- Mg6TiO8 in Fm-3m: HSE06 600 K lattice thermal conductivity (LTC) along a from the Peierls–Boltzmann equation using HSE06 5.71 W/mK, κph,b (600 K, HSE06 BTE) 5.71 W/mK, c-axis lattice thermal conductivity at 600 K from the Boltzmann transport equation with HSE06 5.71 W/mK, Λ50 at 600 K (phonon BTE, HSE06) 14.6 nm, HSE06-BTE average κ_lat at 600 K with no isotope scattering 5.76 W/mK, 4-phonon scattering normalised by total scattering for heat-transporting modes at 600 K (phonon Boltzmann equation, HSE06 hybrid DFT) 9.1 %